Computed values

Au-Al compound Au4Al in Cmmm, (010) facet, 19.5-Å-thick slab; DFT (PBEsol); surface energy: 1.13 J/m²
Ti-Cd-Ag compound Ti4CdAg in Pmmn; DFT (LDA); density of states within about 0.4 eV of the Fermi level: 0.874 states/eV per atom
BaNd2CoO5 (barium neodymium cobalt oxide) in Immm; PBEsol+SOC; net moment: 0.87 μB per atom
GeO4Sn in Pmmm, Bi incorporated on the Sn sublattice (site 2 of 2), sublattice concentration 1/6; r2SCAN+SOC; substitution energy: 4.55 eV
Sr-Au-Ga compound SrAu5Ga in I-4m2, (100) facet, 7.1-Å-thick slab; DFT (PBEsol); surface energy: 0.93 J/m²
Ca-Ag-Zn compound Ca5Ag4Zn in P4/mmm, (101) facet, 7.2-Å-thick slab; HSEsol; computed band gap: 0.00 eV
MgRu2Ge2 (magnesium ruthenium germanide) in I4/mmm; hybrid DFT (HSE06); density of states within about 0.4 eV of the Fermi level: 0.191 states/eV per atom
Sc5SiSe4, (100) film, about 9 Å thick ({310} on the underlying cubic axes), with S for the outermost Se; WC; work function: 2.79 eV
La-Au-Zn-In compound LaAuZn2In in I-4m2, (100) facet, 8.7-Å-thick slab; AM05; work function: 3.37 eV
Ta-Nb-Mn compound TaNb2Mn3 in P4/mmm, (110) facet, 8.6-Å-thick slab; DFT (r2SCAN); density of states within about 0.2 eV of the Fermi level: 0.563 states/eV per atom; spin polarisation near the Fermi level: -29.90 %; largest spin moment on one atom: 3.168 μB
Ti-Pd-Bi compound TiPd6Bi in P4/mmm, neutral Ti-on-Bi antisite, 32-atom simulation cell, with respect to the elemental phases; SevenNet-0 (machine-learned potential); defect formation energy: -0.95 eV
Fe2Pd8Sb (iron palladium antimonide) in C2/m, (100) facet, 20.0-Å-thick slab; DFT (PBEsol); mean distance to the nearest neighbour: 2.589 Å; distance between the film's outermost nuclei: 18.70 Å; shortest distance between two atoms: 2.465 Å
La-Ir-In compound La2IrIn8 in Cmmm, Sr incorporated on the La sublattice, sublattice concentration 1/6; optB88-vdW; density of states within about 0.4 eV of the Fermi level: 0.427 states/eV per atom
V7Cr in I4/mmm, (100) surface, 6.2 Å film; DFT (r2SCAN); work function: 4.90 eV
Fe5WSi4 (iron tungsten silicide), slab model of the (110) surface, with a thickness of about 8 Å, orientation given in the ordered crystal's own axes; BEEF-vdW; work function: 5.05 eV
Rb2LiRhBr6 (rubidium lithium rhodium bromide) in P-3m1, (10-10) facet, 12.6-Å-thick slab; HSE12s+SOC (remark: doubtful: it includes the strain energy of another functional's geometry); surface energy: 0.09 J/m²
PuOsB2 (plutonium osmium boride) in Pnma; HISS; density of states within about 0.4 eV of the Fermi level: 0.176 states/eV per atom; spin polarisation near the Fermi level: 23.40 %; largest spin moment on one atom: 4.357 μB
CaHfS3 in Pnma, (100) surface, 3.5 Å film; hybrid DFT (HSE06); computed band gap: 1.43 eV
SSe7TaW3 in Cm, neutral W-on-Se antisite (site 1 of 7), 24-atom supercell; hybrid DFT (HSE06); density of states within about 0.4 eV of the Fermi level: 0.328 states/eV per atom
TiTe2 in P63mc, As substituting for Te (site 1 of 2), 1 in 16; optPBE-vdW; density of states within about 0.4 eV of the Fermi level: 0.489 states/eV per atom
AsS3Sb in Pnma, Cl incorporated on the S sublattice (2-fold site), sublattice concentration 1/24; r2SCAN+D3(BJ); mean distance from the doped site to its 2 nearest neighbours: 2.769 Å; change in volume per atom: 3.039 %
YPdAs in P63mc, (11-20) surface, 6.4 Å film; TASK; computed smallest direct gap: 0.514 eV
Ir-Rh compound Ir7Rh2 in P-31m, (11-20) facet, 7.0-Å-thick slab; r2SCAN+D3(BJ)+SOC (remark: doubtful: it includes the strain energy of another functional's geometry); surface energy: 3.45 J/m²
PdPtS2Se2 in C2/m; r2SCAN+D3(BJ); energy of mixing from PtPdS4 and PtPdSe4 in the C2/m structure: -0.152 meV/atom